First-principles data

PBE0 predicts that Sc on Hf's site next to Zr on Hf's site in HfO2 in Pca21 (remark: the host may rearrange around Sc_Hf(+1)) has an E_bind (positive means attraction) for Sc(Hf)^{+} + Zr(Hf)^{0} → (Sc(Hf)–Zr(Hf))^{+} of -0.04 eV.